DFT results

We ran B3LYP on Ge4RuP4 (P1) and found that its calculated E_g is 2.43 eV.

We ran GGA-PBEsol on CrMnAs2 (Pmn21) and found that its lowest optical phonon frequency at Γ (imaginary shown as negative) is 130.9 1/cm.